When La2RhZn3Ge4 [P-4m2, #115] is calculated with r2SCAN, the 400–700 nm absorption cross section per volume of a sphere in water in the small-particle limit is 16 μm²/μm³ and the 700–1350 nm absorption cross section per volume of a sphere in water in the small-particle limit is 4.5 μm²/μm³.

When Ni2MnAl [I4/mmm, #139] is calculated with r2SCAN, the 400–700 nm absorption cross section per volume of a sphere in water in the small-particle limit is 21 μm²/μm³ and the 700–1350 nm absorption cross section per volume of a sphere in water in the small-particle limit is 8.2 μm²/μm³.

When Sr2AgIn3Al4 [P-4m2, #115] is calculated with r2SCAN, the 400–700 nm absorption cross section per volume of a sphere in water in the small-particle limit is 11 μm²/μm³ and the 700–1350 nm absorption cross section per volume of a sphere in water in the small-particle limit is 5.3 μm²/μm³.

When AuSn2Bi [R3m, #160] is calculated with r2SCAN+rVV10, the 400–700 nm absorption cross section per volume of a sphere in water in the small-particle limit is 11 μm²/μm³ and the 700–1350 nm absorption cross section per volume of a sphere in water in the small-particle limit is 2.1 μm²/μm³.

We ran r2SCAN on HoP [Fm-3m] and found that its 400–700 nm absorption cross section per volume of a sphere in water in the small-particle limit is 12 μm²/μm³ and its 700–1350 nm absorption cross section per volume of a sphere in water in the small-particle limit is 4.6 μm²/μm³.

When Ni6GaB2 [Immm, #71] is calculated with r2SCAN, the 400–700 nm absorption cross section per volume of a sphere in water in the small-particle limit is 19 μm²/μm³ and the 700–1350 nm absorption cross section per volume of a sphere in water in the small-particle limit is 4.6 μm²/μm³.

We ran r2SCAN on RuAuZn [P4/nmm, #129] and found that its 400–700 nm absorption cross section per volume of a sphere in water in the small-particle limit is 10 μm²/μm³ and its 700–1350 nm absorption cross section per volume of a sphere in water in the small-particle limit is 3.1 μm²/μm³.

When Sr2CaPd2Pt7 [R-3m] is calculated with r2SCAN, the 400–700 nm absorption cross section per volume of a sphere in water in the small-particle limit is 19 μm²/μm³ and the 700–1350 nm absorption cross section per volume of a sphere in water in the small-particle limit is 4.2 μm²/μm³.

We ran r2SCAN on MgW2Rh9 [P4/mmm, #123] and found that its 400–700 nm absorption cross section per volume of a sphere in water in the small-particle limit is 6.6 μm²/μm³ and its 700–1350 nm absorption cross section per volume of a sphere in water in the small-particle limit is 2.6 μm²/μm³.

We ran r2SCAN on Ta5B6 [Cmmm, #65] and found that its 400–700 nm absorption cross section per volume of a sphere in water in the small-particle limit is 15 μm²/μm³ and its 700–1350 nm absorption cross section per volume of a sphere in water in the small-particle limit is 5.1 μm²/μm³.

When Sr2Zn3InSn4 [P-4m2, #115] is calculated with r2SCAN, the 400–700 nm absorption cross section per volume of a sphere in water in the small-particle limit is 11 μm²/μm³ and the 700–1350 nm absorption cross section per volume of a sphere in water in the small-particle limit is 5.1 μm²/μm³.

We ran r2SCAN on LaRh2GeN [Cmcm, #63] and found that its 400–700 nm absorption cross section per volume of a sphere in water in the small-particle limit is 21 μm²/μm³ and its 700–1350 nm absorption cross section per volume of a sphere in water in the small-particle limit is 6.1 μm²/μm³.

When Sr5CaAg6 [Immm, #71] is calculated with r2SCAN, the 400–700 nm absorption cross section per volume of a sphere in water in the small-particle limit is 32 μm²/μm³ and the 700–1350 nm absorption cross section per volume of a sphere in water in the small-particle limit is 15 μm²/μm³.

When Ag4As [I4/m] is calculated with r2SCAN, the 400–700 nm absorption cross section per volume of a sphere in water in the small-particle limit is 18 μm²/μm³ and the 700–1350 nm absorption cross section per volume of a sphere in water in the small-particle limit is 4.7 μm²/μm³.

When Sr4Ag3In [Pmm2, #25] is calculated with r2SCAN, the 400–700 nm absorption cross section per volume of a sphere in water in the small-particle limit is 43 μm²/μm³ and the 700–1350 nm absorption cross section per volume of a sphere in water in the small-particle limit is 6.6 μm²/μm³.

When TmNiGa4 [Cmcm, #63] is calculated with r2SCAN, the 400–700 nm absorption cross section per volume of a sphere in water in the small-particle limit is 11 μm²/μm³ and the 700–1350 nm absorption cross section per volume of a sphere in water in the small-particle limit is 3.9 μm²/μm³.